Simulation summary

Q: What does r2SCAN+rVV10 give for a surface Hf atom (bonded to 6 O, and to O of the adsorbate; 1.6 Å below the adsorbate-free surface's top heavy atom) beside intact adsorbed SiMe3(OEt) on surface-hydroxylated m-HfO₂(1̄11) (2.3 OH_t and 2.3 OH_br per nm²) (surface coverage 0.76 nm⁻²)?
A: The shortest Hf–O bond is 2.07 Å, the largest bonded Hf–O distance is 2.22 Å and the Hf–O bond length to the adsorbate is 2.40 Å.